{"compound": "rock-salt magnesium monoxide (100) surface", "method": "the study of adsorption in HSE06 (starting from r2SCAN's structures)", "adsorption energy of F by HSE06 [eV]": 2.01}
{"compound": "GaAlO3", "space_group": "P21/m", "system": "(100) surface", "method": "the study of adsorption in HSE06 (starting from r2SCAN's structures)", "adsorption energy of F by HSE06 [eV]": 2.92}
{"compound": "zinc zirconate (0001) surface", "space_group": "R-3", "method": "the study of adsorption in HSE06 (starting from r2SCAN's structures)", "adsorption energy of F by HSE06 [eV]": 2.48}
{"compound": "orthorhombic strontium hafnium oxide (100) surface", "space_group": "Pnma", "method": "the study of adsorption in HSE06 (starting from r2SCAN's structures)", "adsorption energy of F by HSE06 [eV]": 0.33}
{"compound": "CaMgHf2O6 (0001) surface", "space_group": "R-3", "method": "the study of adsorption in HSE06 (starting from r2SCAN's structures)", "adsorption energy of F by HSE06 [eV]": 2.10}
{"compound": "Ca4Lu2O7 (12-1) surface", "space_group": "P-1", "method": "the study of adsorption in HSE06 (starting from r2SCAN's structures)", "adsorption energy of F by HSE06 [eV]": 0.72}
{"compound": "CaCdHf2O6 (11-20) surface", "space_group": "R-3", "method": "the study of adsorption in HSE06 (starting from r2SCAN's structures)", "adsorption energy of F by HSE06 [eV]": 0.25}
{"compound": "BaAl2ZrO6 (001) surface", "space_group": "C2/c", "method": "the study of adsorption in HSE06 (starting from r2SCAN's structures)", "adsorption energy of F by HSE06 [eV]": 2.44}
{"compound": "chromium(III) molybdate (100) surface", "space_group": "Pbcn", "system": "slab: large", "method": "the study of adsorption in HSE06 (starting from r2SCAN's structures)", "adsorption energy of F by HSE06 [eV]": 1.31}
{"compound": "SrCa4O5 (001) surface", "space_group": "I4/m", "method": "the study of adsorption in HSE06 (starting from r2SCAN's structures)", "adsorption energy of F by HSE06 [eV]": 0.99}